Calculated properties

At the DFT-r2SCAN level, HfTiRh<sub>2</sub> (Cmcm) shows a nearest neighbours (Ti–Rh) of 2.65 Å and a nearest neighbours (Hf–Rh) of 2.74 Å.
At the DFT-r2SCAN level, Sr<sub>2</sub>MgAl<sub>2</sub> (Immm) shows an interband ε2 (0.5 eV) of 61, an interband ε2 (0.75 eV) of 40, an interband ε2 (1 eV) of 24, an interband ε2 (1.25 eV) of 21, an interband ε2 (1.5 eV) of 17 and an interband ε2 (2 eV) of 10.
According to DFT-r2SCAN, NaInTa(PO<sub>4</sub>)<sub>3</sub> (R3c) has a nearest neighbours (P–O) of 1.49 Å, a nearest neighbours (Ta–O) of 1.97 Å, a nearest neighbours (In–O) of 2.05 Å and a nearest neighbours (Na–O) of 2.45 Å.
According to r2SCAN+U, CsLuNiO3 (Cmcm) has an electron density of states mass of 6.1 m_e, an effective density of conduction states at 300 K of 3.8e+20 per cm³, a distance to the next conduction band of its spin of 0.00 eV, a hole mass of 3.9 m_e, a hole density of states mass of 4.1 m_e and an effective density of valence states at 300 K of 2e+20 per cm³.
At the r2SCAN+rVV10 level, Cs<sub>4</sub>Ce<sub>3</sub>NdS<sub>8</sub> (R-3m) shows a site moments without the 4f moments of Nd (Ce) of 0.99 μB.
At the DFT-r2SCAN level, CsB<sub>3</sub>H<sub>8</sub> (cesium octahydridotriborate) (Cmcm) shows an electrons per atom (filled shells, Cs 5p) of 6.0, a band centre from the valence band top (filled shells, Cs 5p) of -5.97 eV, an electrons per atom (filled shells, B 2p) of 2.6, a band centre from the valence band top (filled shells, B 2p) of -1.91 eV, an electrons per atom (filled shells, H 1s) of 0.9 and a band centre from the valence band top (filled shells, H 1s) of -2.55 eV.
At the r2SCAN+rVV10 level, CdZn2Cl6 (C2/c) shows a volume of 26 Å³ per atom.
At the DFT-HSE06 level, Ba<sub>3</sub>Ir<sub>2</sub>O<sub>7</sub> (I4/mmm) shows a calculated band gap of 0.0 eV.
According to DFT-r2SCAN, Mg<sub>4</sub>RhPt<sub>2</sub> (R-3m) has a volume of 17 Å³ per atom.
According to DFT-r2SCAN, La<sub>3</sub>NiGaS<sub>7</sub> (P6<sub>3</sub>) has a mean electron effective mass of 5.40 electron masses.
At the DFT-r2SCAN level, TiPd<sub>3</sub>Zn<sub>2</sub> (P4/mmm) shows an absorption of a small sphere in water (400 to 700 nm) of 16 μm²/μm³ and an absorption of a small sphere in water (700 to 1350 nm) of 4.8 μm²/μm³.
At the DFT-r2SCAN level, Ti5Rh4In (P4/mmm) shows a field gradient Vzz (In) of -12.8 ×10²¹ V/m², a field gradient's asymmetry (In) of 0.00, a quadrupole coupling size (In) of 239 MHz and a highest NQR line (In) of 39.8 MHz.
At the DFT-r2SCAN level, BaSeO<sub>3</sub> (barium selenite) (Pnma) shows a mean Bader charge (Ba) of 1.67 e, a mean Bader charge (Se) of 1.98 e and a mean Bader charge (O) of -1.22 e.
At the DFT-r2SCAN level, Ba2LaIr (R3m) shows a net magnetic moment of 0.0 μB per atom.
According to DFT-r2SCAN, TlSrVO<sub>4</sub> (P2<sub>1</sub>2<sub>1</sub>2<sub>1</sub>) has a formation energy of -2.6 eV per atom.
According to DFT-r2SCAN, RuSbP (Pmn2<sub>1</sub>) has a formation energy of -0.4 eV per atom.